Simulation summary

Task: estimate the r2SCAN+rVV10 result for the reaction GaH(g) + H* → GaH2* (insertion in a surface bond) at a surface N atom on AlN(000-1):H (H on three top atoms in four, 1.00 nm² cell).
Answer: transition-state Bader charge of the reacting N atom -2.25 e, transition-state Bader charge of the reacting H atom -0.02 e and transition-state Bader charge of the reacting Ga atom 0.84 e

Task: estimate the r2SCAN+rVV10 result for the reaction N-H* + SiMe2(OMe)2 → N-SiMe2(OMe)* + MeOH (first ligand exchange) on NH2/NH-terminated β-Si3N4(0001) (6.0 and 6.0 nm⁻², respectively) (1.50 nm² cell) (remark: charges from the smooth valence density).
Answer: transition-state Bader charge of the reacting nitrogen atom -1.89 e, transition-state Bader charge of the reacting hydrogen atom 0.56 e, transition-state Bader charge of the reacting silicon atom 2.94 e and transition-state Bader charge of the reacting oxygen atom -1.25 e

Q: What does r2SCAN+rVV10 give for the reaction SiH4(g) + H* → SiH3* + H2(g) (exchange with a surface group; the molecule's H atom bonds to the surface group's H atom, and the rest of the molecule stays on the surface) at a surface N atom on InN(000-1):H (H on three top atoms in four, 1.30 nm² cell)?
A: The transition-state Bader charge of the reacting N atom is -1.45 e and the transition-state Bader charge of the reacting Si atom is 2.84 e.